Calculated properties

Crystal	Symmetry	Case	Method	Remark	Result
cubic yttrium(III) oxide	Ia3̄, no. 206	Ge_Y-Ge_Y associate, energetically preferred configuration in each charge state	DD-r2SCAN	not checked against measurements	Ω_rel for q = -2 with EF at the valence-band maximum 8.6 Å^3; trace of the relaxation volume tensor for q = -2, EF at the CBM -0.7 Å^3; biaxial strain coefficient of the defect formation energy ((001) plane, tensile positive), lowest value over all orientations, charge state -2, Fermi energy at the valence-band edge -88 meV/%; largest (most positive) strain derivative of the formation energy among defect orientations, (001) biaxial tension, charge state -2, Fermi level at the valence band maximum -81 meV/%; strain sensitivity of the defect formation energy under [110] uniaxial tensile stress, signed minimum over orientations (q = -2, Fermi level at VBM) -94 meV/%; formation energy change per unit tensile strain under [110] uniaxial stress, highest value over orientations, q = -2, EF at the valence band maximum 26 meV/%
monoclinic hafnium dioxide	-	C_O-Ta_Hf associate, energetically preferred configuration in each charge state	DD-r2SCAN	not checked against measurements	Ω_rel for q = +2 with EF at the valence-band maximum -0.4 Å^3; trace of the relaxation volume tensor for q = +2, EF at the CBM 2.1 Å^3
4H-silicon carbide	P6₃mc, no. 186	Ga_Si-Hᵢ associate, energetically preferred configuration in each charge state	hybrid DFT (HSE06)	the pair may not be bound; not checked against measurements	Ω_rel for q = -2 with EF at the valence-band maximum 7.5 Å^3; trace of the relaxation volume tensor for q = -2, EF at the CBM 6.8 Å^3; slope of defect formation energy vs. (001) biaxial tensile strain, charge state -2, Fermi level at VBM -99 meV/%; strain sensitivity of the defect formation energy under [100] uniaxial tensile stress, signed minimum over orientations (q = -2, Fermi level at VBM) -43 meV/%; formation energy change per unit tensile strain under [100] uniaxial stress, highest value over orientations, q = -2, EF at the valence band maximum -37 meV/%
monoclinic zirconium oxide	-	Nb_Zr-Hᵢ associate, energetically preferred configuration in each charge state	DFT (r2SCAN)	not checked against measurements	Ω_rel for q = +1 with EF at the valence-band maximum -2.8 Å^3; trace of the relaxation volume tensor for q = +1, EF at the CBM -2.7 Å^3
β-gallia	C2/m, no. 12	In_Ga-v_O associate, energetically preferred configuration in each charge state	hybrid DFT (HSE06)	the pair may not be bound; not checked against measurements	Ω_rel for q = +2 with EF at the valence-band maximum 12.3 Å^3; trace of the relaxation volume tensor for q = +2, EF at the CBM 27.1 Å^3; slope of defect formation energy vs. (001) biaxial tensile strain, charge state +2, Fermi level at VBM -157 meV/%; strain derivative of the defect formation energy under uniaxial tension along [100], charge state +2, Fermi level at the VBM 11 meV/%
θ-Al2O3	C2/m	interstitial Mo, in the lowest form on its migration path	hybrid DFT (HSE06)	a rival form or path lies close; not checked against measurements	Ω_rel for q = +2 with EF at the valence-band maximum 15.2 Å^3; trace of the relaxation volume tensor for q = +2, EF at the CBM 29.8 Å^3
quartz (silicon dioxide)	P3₂21, no. 154	Hf_Si-Hf_Si associate, energetically preferred configuration in each charge state	DD-r2SCAN	the pair may not be bound; not checked against measurements	relaxation volume in charge state 0 41.7 Å^3; rate of change of formation energy with (001) in-plane biaxial tensile strain at charge 0 -184 meV/%; lowest slope of formation energy vs. tensile strain among defect orientations, uniaxial stress along [100], charge 0 -120 meV/%; highest slope of formation energy vs. tensile strain among defect orientations, uniaxial stress along [100], charge 0 -46 meV/%
wurtzite GaN	P63mc	Ca on Ga's site next to F on N's site, in its lowest form at each charge	hybrid DFT (HSE06)	not checked against measurements	Ω_rel for q = +1 with EF at the valence-band maximum 13.9 Å^3; trace of the relaxation volume tensor for q = +1, EF at the CBM 20.0 Å^3; slope of defect formation energy vs. (001) biaxial tensile strain, charge state +1, Fermi level at VBM -329 meV/%; strain sensitivity of the defect formation energy under [100] uniaxial tensile stress, signed minimum over orientations (q = +1, Fermi level at VBM) -114 meV/%; formation energy change per unit tensile strain under [100] uniaxial stress, highest value over orientations, q = +1, EF at the valence band maximum -106 meV/%